Calculated properties

LDA predicts that the polar Pca2₁ phase of Hf$_{0.75}$Zr$_{0.25}$O$_{2}$ with 12.5 cat.% Gd and compensating vacancies on 3.12% of O sites (zero stress, single Hf$_{21}$Zr$_{7}$Gd$_{4}$O$_{62}$ SQS, single domain, axis 1 ∥ long axis, axis 3 ∥ P (fluorite reference)) (remark: not checked against measurements) has a 33 component of the piezoelectric stress tensor e of -0.92 C m⁻², a 31 component of the piezoelectric stress tensor e of 0.05 C m⁻², a 32 component of the piezoelectric stress tensor e of -1.02 C m⁻², a 15 component of the piezoelectric stress tensor e of 0.25 C m⁻² and a 24 component of the piezoelectric stress tensor e of 0.81 C m⁻².

r2SCAN gives wurtzite GaN alloyed with Ca and Zr at 16.7% and 16.7% of the cation sites, respectively ((0001) film, ε$_{xx}$ = ε$_{yy}$ = -2%, single SQS cell (Ga$_{32}$Ca$_{8}$Zr$_{8}$N$_{48}$), single ferroelectric domain) (remark: not checked against measurements) a 33 component of the piezoelectric stress tensor e of 0.83 C m⁻², a 31 component of the piezoelectric stress tensor e of -0.71 C m⁻², a 15 component of the piezoelectric stress tensor e of -0.44 C m⁻² and an e31,f of -1.08 C m⁻².

PBEsol gives polar orthorhombic HfO$_{2}$ (space group Pca2_1) with 6.25% of the cations replaced by Si and 6.25% by Ti (zero stress, single Hf$_{28}$Si$_{2}$Ti$_{2}$O$_{64}$ SQS, single domain, axis 1 ∥ long axis, axis 3 ∥ P (fluorite reference)) (remark: not checked against measurements; the polar phase is strongly distorted) a 33 component of the piezoelectric stress tensor e of -2.13 C m⁻², a 31 component of the piezoelectric stress tensor e of -2.44 C m⁻², a 32 component of the piezoelectric stress tensor e of -1.03 C m⁻², a 15 component of the piezoelectric stress tensor e of -0.39 C m⁻² and a 24 component of the piezoelectric stress tensor e of 0.81 C m⁻².